First-principles data

- Sc2Co8Ni13B6 (Fm-3m): PBEsol maximum on-site magnetic moment 0.66 μ_B, magnetisation μ_0M 0.32 T, magnitude of the spin polarization at the Fermi level 50 %, ferromagnetic stabilization energy relative to the lowest competing magnetic order 9 meV per magnetic atom
- RbCrHfF7 (Cmc21): r²SCAN+U (remark: the magnetic order is undecided) maximum on-site magnetic moment 3.16 μ_B, magnetisation μ_0M 0.31 T, ferromagnetic stabilization energy relative to the lowest competing magnetic order 0.0 meV per magnetic atom
- FeVMoO₇ (P1̄): r²SCAN+U maximum on-site magnetic moment 3.86 μ_B, magnetisation μ_0M 0.00 T, ferromagnetic stabilization energy relative to the lowest competing magnetic order -11 meV per magnetic atom
- Sc₂V₃Si₄ (P2₁/c): r²SCAN maximum on-site magnetic moment 0.57 μ_B, magnetisation μ_0M 0.00 T, magnitude of the spin polarization at the Fermi level 0.0 %
- Bi₂FeTe₄ (R3̄m): r²SCAN+rVV10 maximum on-site magnetic moment 3.37 μ_B, magnetisation μ_0M 0.00 T
- LiCo2Ge (Fm-3m): r²SCAN maximum on-site magnetic moment 0.60 μ_B, magnetisation μ_0M 0.00 T, magnitude of the spin polarization at the Fermi level 0.0 %, ferromagnetic stabilization energy relative to the lowest competing magnetic order -6 meV per magnetic atom
- NaGdCl4 (P-1): r²SCAN maximum on-site magnetic moment 6.94 μ_B, magnetisation μ_0M 0.53 T, ferromagnetic stabilization energy relative to the lowest competing magnetic order 0.0 meV per magnetic atom
- Gd₆SiSb₂ (P6̄2m): PBE maximum on-site magnetic moment 7.34 μ_B, magnetisation μ_0M 2.16 T, magnitude of the spin polarization at the Fermi level 79 %, ferromagnetic stabilization energy relative to the lowest competing magnetic order 33 meV per magnetic atom
- RbCoS₂ (I4̄m2): r²SCAN maximum on-site magnetic moment 2.23 μ_B, magnetisation μ_0M 0.00 T, magnitude of the spin polarization at the Fermi level 0.0 %, ferromagnetic stabilization energy relative to the lowest competing magnetic order -214.8 meV per magnetic atom
- NbMnSb (F4̄3m): r²SCAN maximum on-site magnetic moment 2.16 μ_B, magnetisation μ_0M 0.21 T, magnitude of the spin polarization at the Fermi level 100 %
- MnH₂BO₃(OH) (P2₁): PBE maximum on-site magnetic moment 3.82 μ_B, magnetisation μ_0M 0.00 T, ferromagnetic stabilization energy relative to the lowest competing magnetic order -186.4 meV per magnetic atom
- Mn2CrI7 (R-3m): r²SCAN+rVV10 maximum on-site magnetic moment 4.47 μ_B, magnetisation μ_0M 0.42 T, magnitude of the spin polarization at the Fermi level 85 %, ferromagnetic stabilization energy relative to the lowest competing magnetic order 24.4 meV per magnetic atom
- RbAgNi2F6 (Fm-3m): r²SCAN+U maximum on-site magnetic moment 1.74 μ_B, magnetisation μ_0M 0.00 T, ferromagnetic stabilization energy relative to the lowest competing magnetic order -71 meV per magnetic atom
- Yb₆Ni₃Al₇O₂₄ (C2/c): r²SCAN+U (remark: the magnetic order is undecided) maximum on-site magnetic moment 1.03 μ_B, magnetisation μ_0M 0.03 T
- Mn2Ge3O8 (R-3m): r²SCAN+U+rVV10 maximum on-site magnetic moment 4.18 μ_B, magnetisation μ_0M 0.00 T, ferromagnetic stabilization energy relative to the lowest competing magnetic order -2 meV per magnetic atom
- Fe₂O₃ (ferric oxide) (C2): PBE maximum on-site magnetic moment 3.51 μ_B, magnetisation μ_0M 0.53 T, magnitude of the spin polarization at the Fermi level 6 %, ferromagnetic stabilization energy relative to the lowest competing magnetic order -258 meV per magnetic atom; vs experiment: Fe2O3 (α, corundum, R-3c): ordered moment 5 μB (for Fe); Fe2O3 (γ (maghemite)): saturation magnetisation 0.547 T